First-principles data

compound & symmetry & system & theory & remark & result \\
\hline
matlockite-type BaFI & - & O$_\text{F}$, 1/8 substitution & PBEsol & doubtful: the moment doesn't fit the electron count, so bands are partly filled on this k-mesh & net spin moment of the cell 0.896 μB; largest spin moment on one atom 0.302 μB \\
V3O7 & Pmmn & N substituting for O (site 1 of 3), 1 in 28 & rVV10 & doubtful: the moment doesn't fit the electron count, so bands are partly filled on this k-mesh & net spin moment of the cell 2.37 μB; largest spin moment on one atom 0.350 μB \\
Sn2TiO4 & P42/mbc & Ni substituting for Sn, 1 in 8 & PBEsol & doubtful: the moment doesn't fit the electron count, so bands are partly filled on this k-mesh & net spin moment of the cell 1.892 μB; largest spin moment on one atom 1.343 μB \\
Co2NiAg & I4/mmm & Pb substituting for Ag, 1 in 9 & r2SCAN-L & doubtful & net spin moment of the cell 35.83 μB \\
HfZrVS$_{6}$ & - & In$_\text{V}$ in a sheet, 1/4 substitution & r²SCAN & - & net spin moment of the cell 2.009 μB; largest spin moment on one atom 0.853 μB \\
Cs2PbCrCl6 & I4/m & Sn substituting for Pb, 1 in 4 & HISS & - & net spin moment of the cell 16 μB; largest spin moment on one atom 3.600 μB \\
β-Sr2SiO4 & P21/c & Re substituting for Sr (17-fold site), 1 in 16 & AM05 & - & net spin moment of the cell 3.001 μB; largest spin moment on one atom 2.440 μB \\
rhombohedral In$_{7}$Te$_{10}$ & R32 & Fe$_\text{In}$ (site 1 of 3), 1/14 substitution & vdW-DF2 & - & net spin moment of the cell 5 μB; largest spin moment on one atom 3.535 μB \\
triclinic Zn$_{2}$BiVO$_{6}$ & P$\bar{1}$ & Ti$_\text{Bi}$, 1/4 substitution & PBEsol & - & net spin moment of the cell 1 μB; largest spin moment on one atom 0.301 μB \\
tetragonal GaAl$_{2}$BN$_{4}$ & I$\bar{4}$ & Ge$_\text{Ga}$, 1/5 substitution & LDA & doubtful & net spin moment of the cell 0.001 μB; largest spin moment on one atom 0.000 μB \\
rhombohedral NaBiZr$_{2}$O$_{6}$ & R3 & N$_\text{O}$ (4-fold site), 1/18 substitution & LDA & - & net spin moment of the cell 1 μB; largest spin moment on one atom 0.501 μB \\
rhombohedral sodium manganese trichloride & R$\bar{3}$ & V$_\text{Mn}^{0}$, supercell of 30 atoms & PBEsol & - & net spin moment of the cell 23 μB; largest spin moment on one atom 4.449 μB \\
orthorhombic tantala & Cmmm & Rh$_\text{Ta}$, 1/12 substitution & PBEsol+SOC & - & net spin moment of the cell 1.986 μB; largest spin moment on one atom 0.818 μB; largest orbital moment on one atom, in size 0.010 μB \\
Ba3Mn2WO9 & P-3m1 & neutral Mn vacancy, 30-atom cell & BEEF-vdW & - & net spin moment of the cell 9.001 μB; largest spin moment on one atom 2.766 μB \\
orthorhombic Mg$_{2}$OS & Pmmn & Mg$_\text{i}^{0}$, supercell of 32 atoms & LAK & doubtful: the moment doesn't fit the electron count, so bands are partly filled on this k-mesh & net spin moment of the cell 1.04 μB; largest spin moment on one atom 0.135 μB \\
orthorhombic RhCoNi$_{4}$Al$_{6}$ & Pmm2 & V$_\text{Ni}^{0}$ (site 4 of 4), supercell of 24 atoms & r²SCAN & doubtful & net spin moment of the cell 2.245 μB \\